First-principles data

Calculations on FePdPt2 in P4/mmm with PBEsol+DMFT yield a largest lasting moment of a d shell in the paramagnet of 2.932 μB and a largest instantaneous moment of a d shell of 3.064 μB. Calculations on LiZrPdGa in F-43m with PET-OMAD-S (machine-learned potential) yield a volume of 15.4 Å³ per atom. Calculations on In3Al2P3As2 in R3m (at 3 GPa) with PBEsol yield a calculated band gap of 0.83 eV. With HSE12, we obtain for In4BP4Sb in R3m (at 3 GPa) a volume of 23.5 Å³ per atom. With r²SCAN, we obtain for Cu2HgSnS4 in I-42m (under uniaxial strain of -1.6% in the [100] direction) (remark: without LO-TO splitting) a highest zone-center phonon of 345 cm⁻¹. With HSE06, we obtain for Ni2Sn3 in P6_3/mmc (remark: doubtful: it includes the strain energy of another functional's geometry) a formation energy of -0.24 eV per atom. Calculations on ordered InAs0.25P0.75 in Pm-3m with LDA yield a density of states within about 0.4 eV of the Fermi level of 0.484 states/eV per atom and an energy of mixing from InP and InAs in the Fm-3m structure of 9.459 meV/atom. With PBEsol+SOC, we obtain for ordered In0.5Ga0.5Sb in Pmm2 a calculated band gap of 0.00 eV. When In0.5Ga0.5Sb (alloy, F-43m) is measured, the band gap is 0.43 eV.